Calculated properties

MACE-MPA-0 (machine-learned potential) gives InTbAs in P-6m2 an elastic modulus C$_{11}$ of 50.39 GPa, an elastic modulus C$_{12}$ of 105.0 GPa, an elastic modulus C$_{13}$ of 31.21 GPa, an elastic modulus C$_{33}$ of 94.68 GPa and an elastic modulus C$_{44}$ of 18.50 GPa.

PET-OMat-S (machine-learned potential) gives a sheet of GeSSe an in-plane ⟨Y$_{2D}$⟩ of 56.73 N/m.

B3LYP gives ZnCd$_3$Te$_2$Se$_2$ in Cmm2 (+0.75% uniaxial strain along [010]) a calculated minimum direct band gap of 1.883 eV.

LDA predicts that GeZnO2 in P3m1 (remark: doubtful) has a directionally averaged hole effective mass (harmonic mean) of 0.643 m₀.